{"formula": "HF attack on a Si(OH)3-Ge(SiH3)3 cluster representing SiGe with Si–Ge bond rupture in aqueous medium", "case": "1 M etchant, 3 more waters treated explicitly, associative channel", "xc": "LC-ωPBE-D3(BJ)/SMD//B3LYP-D4", "remark": "this method missed its lab check", "free energy of the pre-reaction complex with respect to the isolated reactants at 25 °C [kJ mol⁻¹]": 20.8, "ΔG_TS1 relative to the sum of the isolated reactants (Si–F bond making, T = 25 °C) [kJ mol⁻¹]": 57.6, "Gibbs free energy of the first intermediate (adduct) relative to the separated reactants at 25 °C [kJ mol⁻¹]": 43.6, "ΔG‡(TS2) with respect to the separated reactants for Si–Ge bond scission at 25 °C [kJ mol⁻¹]": 57.9, "Gibbs energy of the 2nd intermediate with respect to the infinitely separated reactants at 25 °C (bond ruptured, new group attached to the centre) [kJ mol⁻¹]": 36.4, "ΔG‡ for H transfer via TS3 measured from the separated reactants at 25 °C [kJ mol⁻¹]": 32.4}
{"formula": "the aqueous cleavage of the Si-O bond of SiF3-OSiH3 (a cluster model of SiO2) by OH⁻", "case": "1 further explicit water, etchant at 1 mol/L, associative path", "xc": "PBE0-D3(BJ)/SMD//B3LYP-D4", "remark": "this method missed its lab check; with so few waters the separated reactants lie too high, so the etchant seems too reactive", "free energy of the pre-reaction complex with respect to the isolated reactants at 25 °C [kJ mol⁻¹]": 30.4, "G_rel of the intermediate (adduct, 25 °C, separated reactants as reference) [kJ mol⁻¹]": -103.2, "G(TS2) − G(separated reactants) for Si–O bond breaking with H transfer at 25 °C [kJ mol⁻¹]": -24.2, "relative Gibbs energy of the post-reaction complex (25 °C, separated reactants as zero) [kJ mol⁻¹]": -93.3}
{"formula": "the aqueous cleavage of the Si-H bond of Si(SiH3)(OH)2-H (a cluster model of silicon) by water (helped by H3PO4)", "case": "3 further explicit waters, etchant at 1 mol/L, associative path", "xc": "LC-ωPBE-D3(BJ)/SMD//B3LYP-D4", "remark": "this method missed its lab check", "free energy of the pre-reaction complex with respect to the isolated reactants at 25 °C [kJ mol⁻¹]": 14.6, "G_rel of the intermediate (adduct, 25 °C, separated reactants as reference) [kJ mol⁻¹]": 83.4, "Gibbs energy change from the separated reactants to transition state 2 (Si–H bond scission accompanied by hydrogen transfer) at 25 °C [kJ mol⁻¹]": 91.2, "relative Gibbs energy of the post-reaction complex (25 °C, separated reactants as zero) [kJ mol⁻¹]": -67.1}
{"formula": "wet-chemical oxidation of the Ge-Ge bond in the germanium model cluster Ge(GeH3)2(OH)-GeH3 by aqueous peracetic acid containing HF", "case": "3 extra explicit H2O, preassociated etchant at 1 mol/L, multistep oxidation", "xc": "LC-ωPBE-D3(BJ)/SMD//B3LYP-D4", "remark": "this method missed its lab check", "free energy of the pre-reaction complex with respect to the isolated reactants at 25 °C [kJ mol⁻¹]": 8.5, "G_rel of the intermediate (adduct, 25 °C, separated reactants as reference) [kJ mol⁻¹]": 18.9, "TS2 Gibbs energy relative to the reactant asymptote, 2 Ge-O bonds forming, Ge-Ge breaking and O-O breaking, 25 °C [kJ mol⁻¹]": 123.0, "relative Gibbs energy of the post-reaction complex (25 °C, separated reactants as zero) [kJ mol⁻¹]": -361.5}
{"formula": "Si–H bond scission by F⁻(aq) in the silicon model cluster Si(SiH3)3–H", "case": "1 M etchant, 4 more waters treated explicitly, associative channel", "xc": "r²SCAN-D4/SMD//B3LYP-D4", "remark": "this method missed its lab check", "free energy of the pre-reaction complex with respect to the isolated reactants at 25 °C [kJ mol⁻¹]": 27.5, "ΔG_TS1 relative to the sum of the isolated reactants (Si–F bond making, T = 25 °C) [kJ mol⁻¹]": 62.5, "G_rel of the intermediate (adduct, 25 °C, separated reactants as reference) [kJ mol⁻¹]": 56.5, "Gibbs energy change from the separated reactants to transition state 2 (Si–H bond scission accompanied by hydrogen transfer) at 25 °C [kJ mol⁻¹]": 114.0, "relative Gibbs energy of the post-reaction complex (25 °C, separated reactants as zero) [kJ mol⁻¹]": 7.1}
{"formula": "aqueous cleavage of the Si-H bond of SiH-H on an edge of a ten-atom cage cut from silicon and capped with H, as on a (100) face (a cluster model of silicon) by water (helped by H3PO4)", "case": "3 more waters included explicitly, 1 mol dm⁻³ etchant, proceeds directly with no adduct", "xc": "ωB97M-V/C-PCM//B3LYP-D4", "remark": "this method missed its lab check", "free energy of the pre-reaction complex with respect to the isolated reactants at 25 °C [kJ mol⁻¹]": 37.4, "ΔG_TS relative to the free reactants at 25 °C (Si–O formed, Si–H broken, 4 H transferred) [kJ mol⁻¹]": 154.6, "relative Gibbs energy of the post-reaction complex (25 °C, separated reactants as zero) [kJ mol⁻¹]": -13.0}
{"formula": "the aqueous cleavage of the Si-C bond of SiF3-CH2NH2 (a cluster model of a low-k film, as made or after a plasma) by water", "case": "3 further explicit waters, in pure water, associative path", "xc": "PBE0-D3(BJ)/SMD//B3LYP-D4", "remark": "this method missed its lab check", "free energy of the pre-reaction complex with respect to the isolated reactants at 25 °C [kJ mol⁻¹]": 15.9, "G(TS1) − G(separated reactants) for Si–O bond formation with H transfer at 25 °C [kJ mol⁻¹]": 25.9, "Gibbs free energy of the first intermediate (adduct) relative to the separated reactants at 25 °C [kJ mol⁻¹]": -55.1, "ΔG of TS2 vs. separated reactants (Si–O formation, 25 °C) [kJ mol⁻¹]": -13.3, "Gibbs energy ΔG of the 2nd intermediate (addition complex) relative to the infinitely separated reactants at 25 °C [kJ mol⁻¹]": -13.5, "relative free energy of the third TS with respect to the separated reactants, Si-C scission and H transfer at 25 °C [kJ mol⁻¹]": 80.1}
{"formula": "aqueous-phase scission of the zinc–sulfur bond in Zn(OH)(H2O)2-SH (a molecular model for ZnS) by the OH⁻ ion", "case": "3 extra explicit H2O, [etchant] = 1 M, hydrolysis pathway", "xc": "r²SCAN-D4/SMD//B3LYP-D4", "remark": "this method missed its lab check; includes the metal's uptake of water; the metal may hold too few waters", "free energy of the pre-reaction complex with respect to the isolated reactants at 25 °C [kJ mol⁻¹]": -39.0, "ΔG‡ relative to separated reactants (Zn-O forming, Zn-S breaking, 25 °C) [kJ mol⁻¹]": 22.1, "relative Gibbs energy of the post-reaction complex (25 °C, separated reactants as zero) [kJ mol⁻¹]": 8.2}